r2SCAN run on Na3Ge3TaSi2O14 (#1), (11-1) surface finished: surface energy σ = 1.1 J/m²